Calculated properties

Q: What does r²SCAN give for an In atom (neighbours O at 2.01, 2.05, 2.08, 2.30 and 2.34 Å; nearest metal Ga at 3.14 Å; 4.95 Å from the defect) at an O vacancy holding two H (charge +1; as two H on metals; the missing O was bonded to 1 Ga and 2 Zn; nearest metals Zn at 1.7 Å, Zn at 2.6 Å, Ga at 3.5 Å, Zn at 3.5 Å and Zn at 3.5 Å) in InGaZnO4 (amorphous) (remark: a learned potential made the glass; this form is never the stable one in HSE06)?
A: The local s spin magnetization inside the PAW sphere is 0.001 electrons, the p component of the local spin magnetization in the PAW sphere is 0.001 electrons and the spin-up minus spin-down d occupation in the atom's PAW sphere is 0.000 electrons.

Q: What does LAK on r2SCAN geometries give for a Zn atom (neighbours O at 1.88, 1.92, 2.00 and 2.12 Å; nearest metal Ga at 2.81 Å; 7.08 Å from the defect) at an O vacancy holding one H (charge 0; as H on metal; the missing O was bonded to 2 Ga and 1 Zn; nearest metals Zn at 1.8 Å, Ga at 1.8 Å, Ga at 2.4 Å, Ga at 3.0 Å and Ga at 3.3 Å) in amorphous gallium-zinc oxide (2:1 Ga:Zn) (remark: a learned potential made the glass; this form is never the stable one in HSE06)?
A: The local s spin magnetization inside the PAW sphere is 0.004 electrons, the p component of the local spin magnetization in the PAW sphere is 0.003 electrons and the spin-up minus spin-down d occupation in the atom's PAW sphere is 0.001 electrons.

Task: estimate the HSE06 on r2SCAN geometries result for a Zn atom (neighbours O at 1.92, 1.97, 2.03, 2.10 and 2.37 Å; nearest metal Zn at 3.00 Å; 4.25 Å from the defect) at an O vacancy holding two H (charge +1; as unbonded H and H on metal; the missing O was bonded to 3 Ga; nearest metals Ga at 1.7 Å, Ga at 2.1 Å, Ga at 2.5 Å, Ga at 3.0 Å and Ga at 3.4 Å) in amorphous gallium-zinc oxide (5:1 Ga:Zn) (remark: a learned potential made the glass; this form is never the stable one in HSE06).
Answer: local s spin magnetization inside the PAW sphere 0.001 electrons, p component of the local spin magnetization in the PAW sphere 0.001 electrons and spin-up minus spin-down d occupation in the atom's PAW sphere 0.001 electrons

Task: estimate the r²SCAN result for an O atom (neighbours Ga at 1.84 Å (which has 4 O), In at 2.08 Å (5 O), In at 2.23 Å (6 O); 3.3 Å from the defect) at an O vacancy holding one H (charge 0; as H on metal; the missing O was bonded to 2 In, 1 Ga and 1 Zn; nearest metals Zn at 1.9 Å, Ga at 2.0 Å, In at 2.1 Å, In at 2.2 Å and Ga at 3.7 Å) in non-crystalline In–Ga–Zn oxide with [In]:[Ga]:[Zn] = 3:1:2 (remark: a learned potential made the glass; it may ionize in a larger cell; this form is never the stable one in HSE06).
Answer: local s spin magnetization inside the PAW sphere 0.006 electrons and p component of the local spin magnetization in the PAW sphere 0.028 electrons

Task: estimate the LAK on r2SCAN geometries result for an In atom (neighbours O at 2.04, 2.11, 2.15, 2.15 and 2.17 Å; nearest metal Zn at 3.12 Å; 2.61 Å from the defect) at an O vacancy (charge +1; the missing O was bonded to 3 In and 1 Ga; nearest metals In at 2.4 Å, In at 2.4 Å, In at 2.6 Å, Ga at 2.9 Å and Zn at 3.1 Å) in non-crystalline In–Ga–Zn oxide with [In]:[Ga]:[Zn] = 1:2:1 (remark: a learned potential made the glass; it may ionize in a larger cell; this form is never the stable one in HSE06).
Answer: local s spin magnetization inside the PAW sphere 0.003 electrons, p component of the local spin magnetization in the PAW sphere -0.002 electrons and spin-up minus spin-down d occupation in the atom's PAW sphere 0.000 electrons

Q: What does LAK on r2SCAN geometries give for a Zn atom (neighbours O at 1.93, 1.95 and 1.96 Å; nearest metal Ga at 2.67 Å; 4.94 Å from the defect) at an O vacancy holding one H (charge 0; as H on metal; the missing O was bonded to 1 Ga and 2 Zn; nearest metals Zn at 1.8 Å, Zn at 2.1 Å, Zn at 2.7 Å, Zn at 2.8 Å and Ga at 2.8 Å) in amorphous gallium-zinc oxide (1:5 Ga:Zn) (remark: a learned potential made the glass; the structure isn't a minimum in HSE06; this form is never the stable one in HSE06)?
A: The local s spin magnetization inside the PAW sphere is 0.050 electrons, the p component of the local spin magnetization in the PAW sphere is 0.056 electrons and the spin-up minus spin-down d occupation in the atom's PAW sphere is 0.006 electrons.

Task: estimate the LAK on r2SCAN geometries result for an In atom (neighbours O at 2.08, 2.10, 2.11, 2.23, 2.24 and 2.33 Å; nearest metal Ga at 2.96 Å; 3.99 Å from the defect) at an O vacancy holding one H (charge 0; as H on metal; the missing O was bonded to 3 Ga; nearest metals Ga at 1.6 Å, Ga at 1.9 Å, Ga at 2.3 Å, Ga at 3.4 Å and Ga at 3.6 Å) in amorphous In-Ga oxide (In:Ga = 1:5) (remark: a learned potential made the glass; this form is never the stable one in HSE06).
Answer: local s spin magnetization inside the PAW sphere 0.001 electrons, p component of the local spin magnetization in the PAW sphere -0.001 electrons and spin-up minus spin-down d occupation in the atom's PAW sphere 0.000 electrons

Q: What does HSE06 on r2SCAN geometries give for an O atom (neighbours Ga at 1.85 Å (which has 3 O), Zn at 1.90 Å (3 O), Zn at 1.97 Å (4 O); 3.13 Å from the defect) at an O vacancy (charge +1; the missing O was bonded to 1 Ga and 2 Zn; nearest metals Ga at 1.7 Å, Zn at 2.0 Å, Zn at 2.1 Å, Zn at 3.0 Å and Ga at 3.5 Å) in non-crystalline In–Ga–Zn oxide with [In]:[Ga]:[Zn] = 2:1:3 (remark: a learned potential made the glass; this form is never the stable one in HSE06)?
A: The local s spin magnetization inside the PAW sphere is 0.005 electrons and the p component of the local spin magnetization in the PAW sphere is 0.058 electrons.

Task: estimate the LAK on r2SCAN geometries result for a Ga atom (neighbours O at 1.77, 1.82, 1.87 and 1.88 Å; nearest metal Ga at 2.80 Å; 5.43 Å from the defect) at an O vacancy holding one H (charge 0; as H on metal; the missing O was bonded to 3 Ga; nearest metals Ga at 1.7 Å, Ga at 1.8 Å, Ga at 2.4 Å, Ga at 3.0 Å and Ga at 3.2 Å) in amorphous Ga2O3 (remark: a learned potential made the glass; this form is never the stable one in HSE06).
Answer: local s spin magnetization inside the PAW sphere 0.001 electrons, p component of the local spin magnetization in the PAW sphere 0.002 electrons and spin-up minus spin-down d occupation in the atom's PAW sphere 0.001 electrons

Q: What does r²SCAN give for an In atom (neighbours O at 2.09, 2.11, 2.16, 2.18 and 2.28 Å; H at 2.44 Å; nearest metal Ga at 3.14 Å; 2.11 Å from the defect) at an O vacancy holding two H (charge +1; as H2; the missing O was bonded to 1 In and 2 Ga; nearest metals Ga at 1.8 Å, In at 2.1 Å, Ga at 3.0 Å, Ga at 3.0 Å and Ga at 3.2 Å) in amorphous indium-gallium oxide (1:1 In:Ga) (remark: a learned potential made the glass; it may ionize in a larger cell; this form is never the stable one in HSE06)?
A: The local s spin magnetization inside the PAW sphere is 0.038 electrons, the p component of the local spin magnetization in the PAW sphere is 0.030 electrons and the spin-up minus spin-down d occupation in the atom's PAW sphere is 0.009 electrons.

Q: What does LAK on r2SCAN geometries give for an O atom (neighbours Zn at 1.97 Å (which has 4 O), Zn at 2.02 Å (4 O), Zn at 2.04 Å (4 O), Zn at 2.12 Å (3 O); 2.35 Å from the defect) with the most spin in its sphere at an O vacancy holding two H (charge +1; as two H on metals; the missing O was bonded to 4 Zn; nearest metals Zn at 1.8 Å, Zn at 1.9 Å, Zn at 2.3 Å, Zn at 2.4 Å and Zn at 3.1 Å) in amorphous indium-zinc oxide (1:5 In:Zn) (remark: a learned potential made the glass; the structure isn't a minimum in HSE06; this form is never the stable one in HSE06)?
A: The local s spin magnetization inside the PAW sphere is 0.005 electrons and the p component of the local spin magnetization in the PAW sphere is 0.152 electrons.

Task: estimate the LAK on r2SCAN geometries result for a Zn atom (neighbours O at 1.89, 1.92 and 2.09 Å; nearest metal Ga at 2.92 Å; 2.3 Å from the defect) at an O vacancy (charge +1; the missing O was bonded to 2 In and 2 Zn; nearest metals In at 1.9 Å, In at 2.3 Å, Zn at 2.3 Å, Zn at 2.4 Å and Zn at 3.4 Å) in non-crystalline In–Ga–Zn oxide with [In]:[Ga]:[Zn] = 1:3:2 (remark: a learned potential made the glass; this form is never the stable one in HSE06).
Answer: local s spin magnetization inside the PAW sphere 0.014 electrons, p component of the local spin magnetization in the PAW sphere 0.015 electrons and spin-up minus spin-down d occupation in the atom's PAW sphere 0.009 electrons